First-principles data

- Pca2_1 ZrO2 (001) slab in vacuum (6 cation layers), polarization along c, 1 OH⁻ adsorbed on the positive surface and 1 H⁺ on the negative surface per 27 Å² cell: HSE06 on r²SCAN+rVV10 geometries (remark: this method missed its lab check; sensitive to the arrangement of H; the k-mesh can miss a band edge) ionisation energy (from the bulk band edge, polarization's positive face) 7.51 eV, ionisation energy (from the bulk band edge, polarization's negative face) 7.49 eV